DFT results

Compound & Space group & Case & Functional & Remark & Result \\
\hline
BiMgVO5 & P21/c & V on Mg's site & r²SCAN with HSE06 band edges & further charges may be stable & free-to-bound emission linewidth at 300 K (electron capture in charge state +2) 0.60 eV \\
Ba2MgMoO6 & Fm-3m & Mo vacancy & r²SCAN with HSE06 band edges & - & free-to-bound emission linewidth at 300 K (electron capture in charge state +2) 0.64 eV \\
Y2OS2 & P21/c & interstitial S & r²SCAN with HSE06 band edges & further charges may be stable & emission linewidth at 300 K for hole capture by the -2 charge state 0.54 eV \\
Mg2PN3 & Cmc21 & Sc on Mg's site & r²SCAN with HSE06 band edges & - & emission linewidth at 300 K for hole capture by the 0 charge state 0.63 eV \\
strontium indium rhodium oxide (Sr$_{3}$InRhO$_{6}$) & R$\bar{3}$c, no. 167 & $\mathrm{Fe_{Rh}}$ & r²SCAN with HSE06 band edges & - & emission linewidth at 300 K for hole capture by the -1 charge state 0.56 eV \\
α-bismuth trioxide & P2$_{1}$/c, no. 14 & $\mathrm{Sn_{Bi}}$, on the 4e position, fractional coordinates 0.02, 0.18, 0.36 & r²SCAN with HSE06 band edges & - & emission linewidth at 300 K for hole capture by the -1 charge state 0.55 eV \\
R-niobia & - & $\mathrm{Ti_{Nb}}$ & r²SCAN with HSE06 band edges & further charges may be stable & free-to-bound emission linewidth at 300 K (electron capture in charge state 0) 0.75 eV \\
MgTi$_{2}$O$_{2}$(PO$_{4}$)$_{2}$ & P2$_{1}$/c, no. 14 & substitutional vanadium on the Mg site & r²SCAN with HSE06 band edges & further charges may be stable & free-to-bound emission linewidth at 300 K (electron capture in charge state +2) 0.68 eV \\
barium bismuth oxide (BaBi$_{2}$O$_{4}$) & C2/m, no. 12 & $\mathrm{Ba_{Bi}}$, 4i Wyckoff site with reduced coordinates (0.1, 0, 0.81) & r²SCAN+rVV10 with HSE06 band edges & further charges may be stable & free-to-bound emission linewidth at 300 K (electron capture in charge state 0) 0.52 eV \\
InNbO4 & C2/m & O vacancy, site 4i at 0.13 0 0.99 & r²SCAN with HSE06 band edges & - & emission linewidth at 300 K for hole capture by the 0 charge state 0.67 eV \\
rubidium terbium yttrium oxide (Rb$_{2}$TbYO$_{4}$) & P$\bar{3}$m1, no. 164 & substitutional vanadium on the Y site & r²SCAN with HSE06 band edges & - & emission linewidth at 300 K for hole capture by the 0 charge state 0.62 eV \\
B-Ta2O5 & C2/c & Pd on Ta's site & r²SCAN with HSE06 band edges & - & emission linewidth at 300 K for hole capture by the -2 charge state 0.65 eV \\
Rb2Na3ReO6 & C2/m & interstitial Rb & r²SCAN with HSE06 band edges & further charges may be stable & emission linewidth at 300 K for hole capture by the 0 charge state 0.59 eV \\
β-gallia & C2/m, no. 12 & $\mathrm{W_{Ga}}$, 4i Wyckoff site with reduced coordinates (0.34, 0, 0.19) & r²SCAN with HSE06 band edges & - & free-to-bound emission linewidth at 300 K (electron capture in charge state +3) 0.68 eV \\
rubidium sodium aluminum fluoride (Rb$_{2}$NaAl$_{6}$F$_{21}$) & C2, no. 5 & substitutional vanadium on the Al site, Wyckoff position 4c at (0.19, 0.22, 0.31) & r²SCAN with HSE06 band edges & By its imaginary polar vibration the perfect crystal would distort at 0 K, and these numbers are for the undistorted form & free-to-bound emission linewidth at 300 K (electron capture in charge state +1) 0.89 eV \\
tetragonal barium titanium oxide & - & $\mathrm{Ru_{Ti}}$ & HSE06 & By its imaginary polar vibration the perfect crystal would distort at 0 K, and these numbers are for the undistorted form & free-to-bound emission linewidth at 300 K (electron capture in charge state +1) 0.64 eV \\